Calculated properties

Q: What does HSE06@PBE give for vacancy-ordered double perovskite Rb2PdCl6 in Fm-3m?
A: The calculated minimum direct band gap is 2.546 eV.

Q: What does MACE-MPA-0 (machine-learned potential) give for K2BiNbO6 in Fm-3m?
A: The ΔHf is -1.92 eV atom⁻¹.

Q: What does PBE give for NaHTeO₄ in #14?
A: The ΔHf is -1.10 eV atom⁻¹.

Task: estimate the LDA result for the niobium nickel silicide NbNiSi in #216.
Answer: crystallographic density Dx 6.872 g/cc, mean nearest-neighbour distance 2.416 Å, a-axis length 5.579 Å and avg. NN distance at the Nb site (4 neighbors) 2.416 Å

Task: estimate the PBE+U result for the rubidium indium chromium fluoride Rb₂InCrF₆ in #225.
Answer: a-axis length 9.117 Å

Q: What does PBE give for the cerium lead aluminum oxide CePbAl₂O₆ in #155 (-1.2% equibiaxial strain in (0001))?
A: The harmonic average of the effective mass of holes over crystal directions is 1.650 m0, the strain energy per atom is 4.438 meV/atom and the mean in-plane normal stress in the tension-positive convention is -5.051 GPa.

Task: estimate the LAK result for Mg2TiGeO6 in R3.
Answer: CBM effective mass 1.56 m0

Q: What does PBE give for CSi5 in Cmc21?
A: The mean density of states in a window of roughly ±0.4 eV centred on EF is 0.077 states/eV per atom.